Within r2SCAN+rVV10, the reaction O-H* + Ru(EtCp)(dmpd) → O-Ru(dmpd)* + EtCpH (first ligand exchange; dmpd = 2,4-dimethylpentadienyl) on α-cristobalite SiO2(101) with 4.9 single silanols per nm² (1.63 nm² cell) (remark: this method missed its lab check on barriers) is found to have a surface reaction barrier from the adsorbed reactant, E_act of 1.77 eV, an apparent activation energy (TS relative to the separated reactants) of 0.67 eV, a ΔE‡_rev (adsorbed products) of 0.81 eV and an overall reaction barrier, maximum energy rise from any state to a subsequent state, including product desorption of 2.72 eV.

Within HSE06-D3(BJ)//r2SCAN+rVV10, the etch step (*Si)(*SiH)2SiH + H2O(g) → (*SiH)2SiH(OH) + *SiH (H2O breaking the Si-Si back bond) on (110) surface of silicon with every outermost atom terminated by a single hydrogen atom (cell area 1.25 nm²) (remark: r2SCAN+rVV10 missed its lab check on barriers) is found to have an E(TS) − E(adsorbed reactants) of 1.47 eV, an E(TS) − E(separated reactants) of 1.35 eV, an Ea,rev of 1.37 eV and an effective activation energy Ea,eff (greatest rise from any state to any later state) of 1.47 eV.